Formula & Space group & Case & Method & Result \\
\hline
La2ScAlO6 & R-3 & +1.6% biaxial strain in the (0001) plane & SevenNet-l3i5+D3(BJ) (machine-learned potential) & volume 12.3 Å³/atom \\
Pt3S2Se4 & P3m1 & +0.5% biaxial strain in the (0001) plane & PBE+D3(BJ) & calculated band gap 0.00 eV \\